compound & space group & functional & result \\
\hline
Pd12CuB4 & Im-3 & r2SCAN meta-GGA & interband part of Im ε(ω) at a photon energy of 0.5 eV 64; interband part of Im ε(ω) at a photon energy of 0.75 eV 37; interband part of Im ε(ω) at a photon energy of 1 eV 22; interband part of Im ε(ω) at a photon energy of 1.25 eV 21; interband part of Im ε(ω) at a photon energy of 1.5 eV 24; interband part of Im ε(ω) at a photon energy of 2 eV 20 \\
AlZn₁₁Hf & C2/m, No. 12 & r2SCAN meta-GGA & interband part of Im ε(ω) at a photon energy of 3 eV 27; interband part of Im ε(ω) at a photon energy of 5 eV 5.1 \\